BH$_{8}$LiO$_{7}$ (space group P-1, triclinic) by MACE-MPA-0+D3(BJ) (machine-learned potential) -> shear modulus (Hill average) 15.19 GPa, Young's modulus (Hill average) 39.65 GPa, Poisson's ratio (Hill average) 0.305
AlGa$_{2}$N$_{4}$Sc (space group Pm, monoclinic), uniaxial strain ε = -2% along [010] by DFT-PBE -> energy relative to the unstrained cell 3.821 meV/atom, uniaxial stress, positive in tension -4.992 GPa
delafossite CuLaO$_{2}$ (space group R-3m, rhombohedral), (0001) in-plane biaxial strain of -0.75% by DFT-r2SCAN -> theoretical band gap 2.80 eV
ordered AlSe$_{0.25}$S$_{0.75}$ (space group P-6m2, hexagonal) by RPBE+D3 -> hole mass (harmonic mean over directions) 0.652 m_e, energy relative to the P3m1 order -0.079 meV/atom